An added O atom (bonded to 1 O at 1.45 Å, 1 Ga at 1.87 Å and 1 In at 2.29 Å; 5.3 Å into the amorphous InGaZnO4 from the interface) at interstitial O (charge 0; 5.3 Å into the amorphous InGaZnO4 from the interface) in a stack of amorphous Al2O3 on amorphous InGaZnO4 was studied in PBEsol ΔSCF on HSE06 geometries (remark: atoms' shifts narrowly missed their lab check; one small model of the interface; includes a wider rearrangement of the stack), where its ΔEB(O 1s) referenced to the average line position inside the a-InGaZnO4 layer without the defect equals 1.62 eV, its ΔE_init(O 1s) relative to the mean binding energy inside defect-free a-InGaZnO4 equals 1.21 eV and its O 1s final-state shift, referenced to the mean peak position in the interior of the pristine amorphous InGaZnO4 equals 0.41 eV.
Within r2SCAN ΔSCF, the Li–Y complex (Li_{i}–Y_{Hf}) in monoclinic HfO2 (P2_1/c) (charge 0, atom: O with 1 Li at 1.97 Å, 3 Hf at 2.17 to 2.27 Å and 1 Y at 2.38 Å, 2.0 Å from the defect) (remark: such values missed their lab check) is found to have an O 1s core-level shift relative to the same site in the perfect crystal of -0.09 eV, a ΔEB(O 1s) relative to the perfect-crystal O site average of 0.15 eV, an initial-state contribution to the O 1s core-level shift relative to the same site in the perfect crystal of -0.10 eV and a core-hole screening component of the oxygen 1s XPS chemical shift vs. the same crystallographic site in the defect-free crystal of 0.01 eV.